PBEsol run on tetragonal YVRu2 in P4/mmm, no. 123 finished: lattice constant a = 3.082 Å, cell parameter along the c axis = 6.695 Å, crystal density = 8.929 g cm⁻³, average nearest-neighbor distance = 2.671 Å, minimum interatomic distance = 2.585 Å